DFT results

Formula & Space group & Functional & Remark & Magnetization M [μB per atom] \\
\hline
RbOs$_2$O$_6$ & Fd$\bar{3}$m & PBEsol & - & 0.00 \\
Li4Si2H & C2/m & r2SCAN & - & 0.00 \\
YAuO$_2$ & P2/c & r2SCAN & - & 0.00 \\
Hg$_2$TlAs$_2$ & R$\bar{3}$m & rev-vdW-DF2 & - & 0.00 \\
Cu$_2$CdP$_8$ & P2$_1$/c & r2SCAN+rVV10 & - & 0.00 \\
BaInO & Pmma & PBEsol & - & 0.00 \\
Co$_3$ZnSi$_2$ & P4/mmm & r2SCAN & - & 0.29 \\
cubic SrTaO$_3$ & - & r2SCAN & - & 0.00 \\
SmNi2P2 & I4/mmm & r2SCAN & 4f moments left out & 0.00 \\
TmTh$_2$Pt$_2$AgPbSn$_2$ & P3m1 & HSEsol & 4f moments left out & 0.00 \\
Fe$_3$O$_5$ & Cmcm & r2SCAN & - & 0.00 \\
NaCaTiTaO6 & P-1 & r2SCAN & - & 0.00 \\
Na$_2$Sr$_2$(SO$_4$)$_3$ & I2$_1$3 & HSE06 & - & 0.00 \\
neodymium cuprate & Cmce & r2SCAN+U & 4f moments left out & 0.00 \\
Ge$_3$Se$_2$I$_2$ & R$\bar{3}$m & r2SCAN+rVV10 & - & 0.00 \\
NaCd$_{11}$In$_2$ & Ibam & r2SCAN & - & 0.00 \\